gaseous AsH(SMe), name: hydrido(methanethiolato)arsenic by ωB97M-V//ωB97X-D3(BJ) (remark: not checked against measurements) -> AEA 1.34 eV
gaseous CH2FBr, name: bromofluoromethane by ωB97M-V//ωB97X-D3(BJ) (remark: not checked against measurements) -> adiabatic EA with the anion optimized to a complex of weakly interacting fragments 0.64 eV
gaseous CrBr, name: chromium monobromide by r²SCAN-D4//ωB97X-D3(BJ) (remark: not checked against measurements; a ground state's spin is unsure) -> AEA 1.30 eV, vertical detachment energy of the anion 1.50 eV
gaseous Al2Me6, name: trimethylaluminium dimer by r²SCAN-D4//ωB97X-D3(BJ) (remark: not checked against measurements) -> EA (adiabatic, to the rearranged anion) 0.51 eV, VDE of the anion after isomerisation 2.61 eV
gaseous Ru(NH2)2, name: diamidoruthenium by PBE0-D3(BJ)//ωB97X-D3(BJ) (remark: not checked against measurements; a ground state's spin is unsure; a structure keeps a stray imaginary mode) -> AEA 1.01 eV
gaseous SiEtF, name: ethylfluorosilicon by CCSD(T)//ωB97X-D3(BJ) -> AEA 0.44 eV
gaseous AlCl2(NCMe), name: (acetonitrile)dichloroaluminium by ωB97M-V//ωB97X-D3(BJ) (remark: not checked against measurements) -> adiabatic EA with the anion optimized to a complex of weakly interacting fragments 2.14 eV
gaseous AsH2(CF3), name: (trifluoromethyl)arsine by CCSD(T)//ωB97X-D3(BJ) (remark: not checked against measurements; the ion is at best metastable) -> AEA -0.29 eV, vertical detachment energy of the anion 1.20 eV